First-principles data

gallium monophosphide, Cd_Ga–Zn_Ga center, charge -1, spin 1/2, about Cs symmetry, nucleus: P with 2 Ga at 2.31 Å, 1 Zn at 2.36 Å and 1 Cd at 2.55 Å, with the most spin by HSE06 (remark: the isotropic part lacks core polarization) → principal ³¹P hyperfine value (smallest in size) -56.1 MHz, principal ³¹P hyperfine value (middle in size) -58.4 MHz, principal ³¹P hyperfine value (largest in size) 309 MHz